clean (100) surface of TiN, reaction [C4H9S]* + MoO2Cl2 → Cl* + [C4H9S]MoO2Cl at a full inhibitor layer of butanethiol (bound by BuSH → C4H9S* + ½ H2; 5.6 per nm²), surface cell area 1.78 nm², p = 10 Pa by transition-state theory on optB88-vdW//r2SCAN+rVV10 (remark: not checked against measurements; from a constrained structure, not a true saddle; other bonds change too; the reference layer relaxed to a lower form; the top may be a constrained point on the way into the layer; with estimated vibrations) => base-10 logarithm of the per-site net rate in s⁻¹ at 250 °C, assuming no competing reactions -11.8, base-10 logarithm of the per-site net rate in s⁻¹ at 400 °C, assuming no competing reactions -9.3, base-10 logarithm of the per-site net rate in s⁻¹ at 550 °C, assuming no competing reactions -7.6
α-cristobalite SiO<sub>2</sub>(101) surface with 4.9 Cl atoms per nm², MoCl5 adsorbed, in-plane cell area 1.63 nm² by transition-state theory on optB88-vdW//r2SCAN+rVV10 (remark: not checked against measurements) => lg(k<sub>des</sub>/s⁻¹), molecular desorption, T = 150 °C 11.9, lg(k<sub>des</sub>/s⁻¹), molecular desorption, T = 250 °C 12.9
clean W(110), reaction MoO2(acac)2 → C10H13MoO6* + H* (by C-H scission; MoO2(acac)2 = bis(acetylacetonato)dioxomolybdenum) at a full inhibitor layer of (dimethylamino)trimethylsilane (bound by SiMe3(NMe2) → SiC5H14N* + ½ H2; 2.0 per nm²), less one molecule per cell,, surface cell area 1.48 nm², p = 10 Pa by transition-state theory on r2SCAN+rVV10 (remark: not checked against measurements; with estimated vibrations) => Arrhenius activation energy for reaction from the adsorbed state (250 °C) 0.26 eV, log10 of the first-order pre-exponential factor for reaction of the adsorbed species in s⁻¹ at 250 °C 13.1, common logarithm of the forward reaction rate coefficient (per second, from the adsorbed state) at 250 °C 10.6, log10 of the backward rate constant (s⁻¹) at 250 °C 4.3, log10 of the reaction probability per surface collision at 250 °C 0.0
Si(100)-(2×1) surface with one NH<sub>2</sub> and one H per dimer and all NH<sub>2</sub> groups aligned on one side of the row, methoxo(methyl)bis(methylcyclopentadienyl)hafnium adsorbed, in-plane cell area 1.18 nm² by ωB97M-V//r2SCAN+rVV10 (remark: not checked against measurements; crowded by its periodic images) => adsorption energy for molecular (undissociated) adsorption, negative if favorable -0.93 eV
amorphous HfO2 with 6.7 OH per nm², reaction [C2H2N3]* + HfCp(NMe2)3 → NMe2* + [C2H2N3]Hf(C5H5)(NMe2)2* (HfCp(NMe2)3 = (cyclopentadienyl)tris(dimethylamido)hafnium) at a full inhibitor layer of 1,2,4-triazole (bound by triazole + OH* → C2H2N3* + H2O; 4.2 per nm²), 1.19 nm² cell by ωB97M-V//r2SCAN+rVV10 (remark: not checked against measurements; one patch of a glass that a learned potential made) => E(adsorbed products) − E(separated reactants) -0.65 eV
clean Ru(0001), bis(acetylacetonato)dicarbonylruthenium adsorbed on a full inhibitor layer of butanethiol (bound by BuSH → C4H9S* + ½ H2; 5.7 per nm²), surface cell area 1.57 nm², p = 10 Pa by transition-state theory on rev-vdW-DF2//r2SCAN+rVV10 (remark: not checked against measurements; with estimated vibrations) => log₁₀ of the equilibrium fractional surface coverage of the undissociated molecule at 250 °C, reactions excluded -10.8
clean Cu(111), tricarbonyl(trimethylenemethane)ruthenium adsorbed on a full inhibitor layer of isopropanol (bound by iPrOH → C3H7O* + ½ H2; 3.4 per nm²), less one molecule per cell,, in-plane cell area 1.48 nm² by optB88-vdW//r2SCAN+rVV10 (remark: not checked against measurements; it binds more strongly between the inhibitors; the inhibitors move aside, over an unknown barrier) => adsorption energy for molecular (undissociated) adsorption, negative if favorable 0.03 eV
a-Si<sub>3</sub>N<sub>4</sub> surface bearing 4.3 NH<sub>2</sub> groups and 4.3 NH groups per nm², reaction N-H* + Hf(NMe2)4 → N-Hf(NMe2)3* + HNMe2 (Hf(NMe2)4 = tetrakis(dimethylamido)hafnium) at a full inhibitor layer of benzoic acid (bound by PhCOOH + NH2* → C7H5O2* + NH3; 4.3 per nm²), less one molecule per cell,, surface cell area 1.16 nm², p = 10 Pa by transition-state theory on r2SCAN+rVV10 (remark: not checked against measurements; a higher saddle may lie on the way; its edge-sharing tetrahedra may be unusually reactive; one patch of a glass that a learned potential made; the slab has a lower form; with estimated vibrations) => base-10 logarithm of the per-site net rate in s⁻¹ at 150 °C, assuming no competing reactions -41.3, base-10 logarithm of the per-site net rate in s⁻¹ at 250 °C, assuming no competing reactions -34.7, base-10 logarithm of the per-site net rate in s⁻¹ at 350 °C, assuming no competing reactions -30.2
clean CoSi<sub>2</sub>(111) whose top three atomic planes are Si, Co and Si, in that order, reaction [C4H9S]* + Hf(NMe2)4 → NMe2* + [C4H9S]Hf(NMe2)3 (Hf(NMe2)4 = tetrakis(dimethylamido)hafnium) at a full inhibitor layer of butanethiol (bound by BuSH → C4H9S* + H*; 3.6 per nm²), less one molecule per cell,, surface cell area 1.10 nm², p = 10 Pa by transition-state theory on rev-vdW-DF2//r2SCAN+rVV10 (remark: not checked against measurements; with estimated vibrations) => base-10 logarithm of the per-site net rate in s⁻¹ at 150 °C, assuming no competing reactions -17.0, base-10 logarithm of the per-site net rate in s⁻¹ at 250 °C, assuming no competing reactions -15.2, base-10 logarithm of the per-site net rate in s⁻¹ at 350 °C, assuming no competing reactions -14.0
amorphous MoO3 with 4.1 OH per nm² (a model of molybdenum's native oxide), MoCl5 adsorbed on a full inhibitor layer of bis(dimethylamino)dimethylsilane (bound by SiMe2(NMe2)2 + H* → SiC4H12N* + C2H7N; 2.0 per nm²), 1.46 nm² cell by transition-state theory on HSE06-D3(BJ)//r2SCAN+rVV10 (remark: not checked against measurements; a structure isn't fully relaxed; one patch of a glass that a learned potential made; with estimated vibrations) => Arrhenius E<sub>des</sub> for intact molecular desorption at 400 °C 0.77 eV, lg(k<sub>des</sub>/s⁻¹), molecular desorption, T = 250 °C 10.8, lg(k<sub>des</sub>/s⁻¹), molecular desorption, T = 400 °C 12.5
amorphous Al<sub>2</sub>O<sub>3</sub> film surface with an areal OH density of 7.2/nm², MoCl5 adsorbed on a full inhibitor layer of benzoic acid (bound by PhCOOH + OH* → C7H5O2* + H2O; 4.5 per nm²), surface cell area 1.11 nm², p = 10 Pa by transition-state theory on rev-vdW-DF2//r2SCAN+rVV10 (remark: not checked against measurements; one patch of a glass that a learned potential made; the slab has a lower form; with estimated vibrations) => log₁₀ of the equilibrium fractional surface coverage of the undissociated molecule at 400 °C, reactions excluded -9.9
wurtzite CoO(0001) with 5.7 bridging OH per nm² (a model of cobalt's native oxide), reaction RuCpEt(CO)2 → Ru(C5H5)(CO)2* + Et* (RuCpEt(CO)2 = dicarbonyl(cyclopentadienyl)(ethyl)ruthenium), 1.40 nm² cell by HSE06-D3(BJ)//r2SCAN+rVV10 (remark: r2SCAN+rVV10 missed its lab check on barriers; a lower path may exist; the saddle may be that of another motion) => reaction barrier from the adsorbed state 2.23 eV, TS energy relative to separated reactants 1.40 eV
clean Mo(110), H2 adsorbed on a full inhibitor layer of iodoethane (bound by EtI → C2H5* + I*; 2.6 per nm²), surface cell area 1.54 nm², p = 10 Pa by transition-state theory on rev-vdW-DF2//r2SCAN+rVV10 (remark: r2SCAN+rVV10 missed its lab check on layers' densities and losses) => log₁₀ of the equilibrium fractional surface coverage of the undissociated molecule at 250 °C, reactions excluded -6.8